Formula & Space group & Functional & N(E$_F$) [per eV per atom] \\
\hline
Ga$_7$Cu$_5$Ba & Imm2, orthorhombic & r²SCAN & 0.27 \\
La2Pt3SnGe4 & P-4m2 & r²SCAN & 0.29 \\
Al$_4$Cu$_2$Sc$_5$ & Pbam, orthorhombic & r²SCAN & 0.58 \\
ScCoAl & Amm2 & r²SCAN & 0.58 \\
Ni$_3$Co$_5$ & Cmmm, orthorhombic & r²SCAN & 0.85 \\
PdLa$_2$Ge$_3$ & Fmmm, orthorhombic & r²SCAN & 0.58 \\
Ti$_3$In$_2$Se$_6$ & P$\bar{1}$, triclinic & r²SCAN & 0.21 \\
Fe$_2$La$_5$ & C2/c, monoclinic & r²SCAN & 1.12 \\
Mn4CuGaC2 & P-6m2 & r²SCAN & 0.23 \\
NbTa$_2$Ge & Cmcm, orthorhombic & r²SCAN & 0.46 \\
Mn$_2$TaTi$_3$ & P4/mmm, tetragonal & r²SCAN & 0.90 \\
AlZn$_4$Sc$_5$ & P4/mmm, tetragonal & r²SCAN & 0.67 \\
InNi$_{21}$B$_{20}$ & Pm$\bar{3}$m, cubic & r²SCAN & 0.40 \\
Au$_2$Cu$_8$Ge & C2/m, monoclinic & r²SCAN & 0.31 \\
NdCu9Al2 & I41/amd & r²SCAN & 0.50 \\
VPt6Ga & P4/mmm & r²SCAN & 0.63 \\
Zn$_{11}$Gd$_3$ & Immm, orthorhombic & r²SCAN & 0.44 \\
ordered ZnGa$_{0.5}$Al$_{1.5}$ & P6$_3$/mmc, hexagonal & r²SCAN & 0.31 \\
InRhMg$_2$ & P6$_3$/mmc, hexagonal & r²SCAN & 0.56 \\
Al$_3$Zr$_2$Si$_2$ & C2/m, monoclinic & r²SCAN & 0.36 \\
ZnCo$_3$La$_3$ & Cmcm, orthorhombic & r²SCAN & 0.68 \\
Zn$_5$Pt$_4$Rh & P4/mmm, tetragonal & r²SCAN & 0.28 \\
ordered Sr$_{0.5}$Ca$_{0.5}$MgBi$_2$ & I4mm, tetragonal & r2SCAN+rVV10 & 0.22 \\
CuNiMg$_2$ & Fm$\bar{3}$m, cubic & r²SCAN & 0.41 \\